Computed values

- ordered ZnSe₀.₈S₀.₂ (No. 160): DFT (r2SCAN) formation enthalpy -0.87 eV atom⁻¹
- YbLuCuSe3 (Cmcm): r2SCAN+rVV10 calculated minimum direct energy gap 0.18 eV
- KSi₂O₂F₅ (No. 5): DFT (PBE) formation enthalpy -3.01 eV atom⁻¹
- Ca₃V₂O₈ (No. 12): DFT (r2SCAN) formation enthalpy -3.08 eV atom⁻¹; vs experimental value: Ca3V2O8 (R3c): formation enthalpy -3782.5 kJ/mol (298 K)
- CsTl₂Cl₃ (No. 63): DFT (PBE) calculated minimum direct energy gap 3.19 eV
- Sr₃FeO₅ (No. 71): r2SCAN+U+rVV10 formation enthalpy -2.57 eV atom⁻¹
- Ba₂SnPoO₆ (No. 148): r2SCANh volume per atom 15.4 Å3/atom
- Na₂Mn₂OS₂ (No. 139): r2SCAN+rVV10 volume per atom 16.8 Å3/atom
- Lu7Pt3 (P63mc): DFT (r2SCAN) volume per atom 24.6 Å3/atom
- scheelite-type HfSiO₄ (No. 88): DFT (PBE) calculated Eg 4.83 eV; vs experimental value: HfSiO4 (amorphous): band gap 6.0 eV
- ordered Na₀.₈Li₀.₂F (No. 166): DFT (r2SCAN) volume per atom 11.3 Å3/atom
- Y₃Mg₁₃ (No. 229): DFT (PBE) calculated density 2.42 g/cm^3, energy relative to competing phases 27 meV atom⁻¹, atomization energy per atom 2.04 eV atom⁻¹, electronic density of states at the Fermi level N(EF) 0.80 per eV per atom